Simulation summary

HSE06 + one-dimensional multiphonon theory gives an oxygen–gallium divacancy in monoclinic InGaZnO₄ (P2/m, #10) (ordered cation arrangement, O site bonded to 2 Ga and 2 Zn at 1.99 Å on average, net magnetization 1 μB (q = 0), 0 μB (q = -1)) (remark: the carrier changes its orbital on the way; such values missed their lab check badly, and real capture can be far faster) a direct non-radiative multiphonon capture cross-section for electrons at 300 K, defect initially in charge state 0 of 4.8e-18 cm², a direct non-radiative multiphonon capture cross-section for electrons at 150 K, defect initially in charge state 0 of 1.9e-18 cm², a direct non-radiative multiphonon capture cross-section for electrons at 450 K, defect initially in charge state 0 of 8e-18 cm², an electron capture coefficient C_n at 300 K by direct multiphonon capture, initial charge state 0 of 1.1e-10 cm³/s and an E_a of the electron capture cross section around 300 K, defect initially in charge state 0 of 0.04 eV.